Formula, Symmetry, System, Functional, Energy of cleavage [J/m²]
Re2SSe3, "P-1, triclinic", "nanosheet, N = 2 layers", rVV10, 0.5
WMoS3Te, "Cm, monoclinic", "nanosheet, 1 ML", PET-MAD-S 1.6+D3(BJ) (machine-learned potential), 0.5
NbSe2Cl2, "P-1, triclinic", "nanosheet, N = 2 layers", SevenNet-l3i5+D3(BJ) (machine-learned potential), 0.3
RaGa2Br6, "R3, rhombohedral", "nanosheet, N = 2 layers", r2SCAN+D3(BJ), 0.2